Simulation summary

- Hf2Nb2C3 (P-1), neutral Nb interstitial, 35-atom cell, from the pure elements: r2SCAN+SOC (remark: doubtful: it includes the strain energy of another functional's geometry) formation energy 6.6 eV
- TiSnSSe3, neutral Se vacancy (site 5 of 6) in a sheet, 36-atom cell, from the pure elements: MS-PBEl (remark: doubtful: it includes the strain energy of another functional's geometry) formation energy 0.4 eV
- Hf2GeAs3 (P-4m2), neutral As vacancy (8-fold site), 24-atom cell, from the pure elements: AM05 (remark: doubtful: it includes the strain energy of another functional's geometry) formation energy 1.8 eV
- CdAs2 (Pna21), neutral Cd vacancy, 24-atom cell, Cd-rich: r2SCAN+rVV10 formation energy 2.4 eV
- CsRbLi2Se2 (P4mm), neutral Se vacancy (site 1 of 2), 48-atom cell, from the pure elements: BLYP+D3 (remark: doubtful: it includes the strain energy of another functional's geometry) formation energy 5.8 eV
- cubic Ti3Te (Pm-3n, cubic), neutral Te on the Ti site (Te_Ti), in the titanium-rich limit, using a cell of 32 atoms: r2SCAN formation energy 2.1 eV
- MnFePt2Ni4 (Pmm2), neutral Pt-on-Ni antisite (site 1 of 4), 32-atom cell, from the pure elements: PBEsol formation energy 0.0 eV
- orthorhombic In3AlPSb3 (Pmm2, orthorhombic), neutral P self-interstitial (P_i), pure-element reservoirs, 32-atom supercell: r2SCAN+rVV10 (remark: doubtful: it includes the strain energy of another functional's geometry) formation energy 1.7 eV
- orthorhombic In3GaAl3As7 (Imm2, orthorhombic), neutral As-site vacancy (V_As) (site 2 of 7), pure-element reservoirs, 28-atom supercell: PET-MAD-S 1.6 (machine-learned potential) formation energy 4.0 eV
- tetragonal ScPt5P (P4/mmm, tetragonal), neutral Sc on the Pt site (Sc_Pt) (11-fold site), pure-element reservoirs, 28-atom supercell: LDA (remark: doubtful: it includes the strain energy of another functional's geometry) formation energy -0.7 eV
- tetragonal Ag6TaNbS8 (P-4m2, tetragonal), neutral Nb on the Ag site (Nb_Ag) (site 2 of 3), pure-element reservoirs, 32-atom supercell: vdW-DF-cx (remark: doubtful: it includes the strain energy of another functional's geometry) formation energy 0.2 eV
- hexagonal ScZrSnC (P-6m2, hexagonal), neutral Sn self-interstitial (Sn_i), pure-element reservoirs, 32-atom supercell: HSE06 (remark: doubtful: it includes the strain energy of another functional's geometry) formation energy 4.2 eV
- rhombohedral monostrontium ruthenate (R-3c, rhombohedral), neutral O-site vacancy (V_O), pure-element reservoirs, 30-atom supercell: r2SCAN (remark: doubtful) formation energy 4.0 eV
- cubic zinc polonide (F-43m, cubic), neutral Po-site vacancy (V_Po), in the polonium-rich limit, using a cell of 32 atoms: HSE06 (remark: doubtful: it includes the strain energy of another functional's geometry) formation energy 3.4 eV
- monoclinic Ba2Cu2SSe2 (C2/m, monoclinic), neutral S on the Se site (S_Se), pure-element reservoirs, 28-atom supercell: HSE06 formation energy 0.1 eV
- YTa2N4 (Cmcm), neutral C interstitial, 42-atom cell, from the pure elements: PBEsol formation energy 2.8 eV
- monoclinic NbTi5C6 (P2/m, monoclinic), neutral C-site vacancy (V_C) (site 2 of 4), pure-element reservoirs, 24-atom supercell: PBEsol formation energy 1.0 eV
- Na2SVO4F3 (P-1), neutral O vacancy (site 4 of 4), 44-atom cell, from the pure elements: r2SCAN+rVV10 (remark: doubtful: it includes the strain energy of another functional's geometry) formation energy 2.9 eV
- rhombohedral Cd5Zn3SSe7 (R3m, rhombohedral), neutral Zn-site vacancy (V_Zn) (site 3 of 3), pure-element reservoirs, 48-atom supercell: r2SCAN formation energy 3.8 eV
- cubic Mg6Bi2N (Fm-3m, cubic), neutral Mg-site vacancy (V_Mg), pure-element reservoirs, 36-atom supercell: r2SCAN formation energy -0.7 eV
- monoclinic SnGe8Si3 (Pm, monoclinic), neutral Si-site vacancy (V_Si) (site 3 of 3), pure-element reservoirs, 24-atom supercell: LDA (remark: doubtful: it includes the strain energy of another functional's geometry) formation energy 2.2 eV
- Pt2PdAl (P4/mbm), neutral Pd vacancy, 32-atom cell, from the pure elements: PBEsol formation energy 1.6 eV
- orthorhombic TaWMoP3 (Pmm2, orthorhombic), neutral Ta-site vacancy (V_Ta) (site 2 of 2), pure-element reservoirs, 48-atom supercell: HSE06 (remark: doubtful: it includes the strain energy of another functional's geometry) formation energy 3.6 eV
- rhombohedral PbGe2Br6 (R-3m, rhombohedral), neutral Ge on the Pb site (Ge_Pb), pure-element reservoirs, 36-atom supercell: vdW-DF-C09 (remark: doubtful: it includes the strain energy of another functional's geometry) formation energy 0.9 eV